| compound | symmetry | method | density of states within about 0.4 eV of the Fermi energy [states/eV per atom] |
|---|---|---|---|
| monoclinic Hf<sub>2</sub>Zr<sub>2</sub>S<sub>7</sub>Te | Cm, #8 | SCAN+rVV10 | 0.148 |
| tetragonal NbAu<sub>3</sub>Zn<sub>2</sub> | P4/mmm, #123 | r2SCAN | 0.402 |
| monoclinic VAu<sub>2</sub> | C2/m, #12 | MS-B86bl | 0.765 |
| monoclinic BaSb<sub>2</sub> | P2<sub>1</sub>/m, #11 | MS-PBEl | 0.198 |